Task: estimate the EAM (force field) result for WMoPt4 [P4/mmm] (+0.8% uniaxial strain along [001]) (remark: without LO-TO splitting).
Answer: highest-frequency Γ mode without LO–TO splitting 181 1/cm

Task: estimate the PET-OMat-S (machine-learned potential) result for cesium strontium bromide (CsSrBr3) [Pnma, No. 62] (remark: without LO-TO splitting).
Answer: highest-frequency Γ mode without LO–TO splitting 171 1/cm